Calculations on the reaction H2* → 2 H* on Ru(0001) precovered with 1.9 PhEt per nm² (1.59 nm² cell, PhEt: ethylbenzene) with rev-vdW-DF2 (remark: this method missed its lab check on clean surfaces' barriers; an adsorbed state may be short-lived) yield an activation barrier from the adsorbed reactant of 0.08 eV.
Calculations on H atom transfer from adsorbed CH₂OH to the Si-terminated (112) surface of tetragonal MoSi₂, leaving CHOH* with RPBE//rev-vdW-DF2 (remark: the barrier may be too low, as DFT didn't follow the whole path) yield an activation barrier from the adsorbed reactant of 1.63 eV.
With r2SCAN+rVV10//rev-vdW-DF2, we obtain for the loss of one H atom from adsorbed CHNH₂ to the Mo(110) surface, leaving CHNH* and H* (remark: the same calculation in rev-vdW-DF2 missed its lab check) an activation barrier from the adsorbed reactant of 0.76 eV.
With RPBE//rev-vdW-DF2, we obtain for the reaction Ir(EtCp)(chd)* → Ir(cyclo[C(CHCH3)CHCHCHCH])(chd)* + H* on Ir(111) (chd: 1,3-cyclohexadiene) (remark: the reactant is unbound in this method, so this means little) an activation barrier from the adsorbed reactant of 0.77 eV.
Calculations on the reaction Ta(N(CH3)2)2N* → Ta(N(CH3)2)2* + N* on N-terminated ε-TaN(10-11) with optB88-vdW//rev-vdW-DF2 (remark: the same calculation in rev-vdW-DF2 missed its lab check; the saddle has no imaginary mode on a rigid slab) yield an activation barrier from the adsorbed reactant of 1.65 eV.
With optB88-vdW//rev-vdW-DF2, we obtain for the conversion of an adsorbed C5 ring to adsorbed CCCCC on Rh(111) (ring-C5: a ring of bare carbon atoms) (remark: the same calculation in rev-vdW-DF2 missed its lab check) an activation barrier from the adsorbed reactant of 0.25 eV.
Calculations on the dissociation of SiI₃N(C(CH₃)(NCH₃))(CH₃)* into Me-amd* and SiI₃* on Ni/Si-terminated NiSi(111) (Me-amd: N,N'-dimethylacetamidinate) with rev-vdW-DF2 (remark: this method missed its lab check; a lower, chelated state may have been missed; a lower path, on which other bonds change too, may exist; only an estimate, as no saddle converged) yield an activation barrier from the adsorbed reactant of 0.72 eV.